InB₂N₃ [R3̄c], isolated sheet, 2-layer
functional: rev-vdW-DF2
mean distance to the nearest neighbour: 1.568 Å
height between the outermost atoms: 3.291 Å
mean spacing of the layers: 3.162 Å